{"formula": "In4PAs3", "sg": "P3m1", "xc": "BEEF-vdW", "ΔEf [eV atom⁻¹]": -0.21}